Computed values

Formula, Space group, System, Functional, Result
HfZr2NbN4, "P4/mmm, No. 123", "substitutional titanium on the zirconium site, 1 in 8", optB88-vdW, density of states N(E) averaged over approximately E_F ± 0.4 eV 0.341 states/eV per atom
Ru2PtCoAl4, P4/mmm, -, HSE06, density of states N(E) averaged over approximately E_F ± 0.4 eV 0.202 states/eV per atom
Mg2Rh2Al, P4/mbm, -, r²SCAN, density of states N(E) averaged over approximately E_F ± 0.4 eV 0.257 states/eV per atom
VFe2Zn3, "P4/mmm, No. 123", -, PBEsol, density of states N(E) averaged over approximately E_F ± 0.4 eV 0.629 states/eV per atom; spin polarization near the Fermi level -11.11 %; largest atomic spin magnetic moment 2.364 μ_B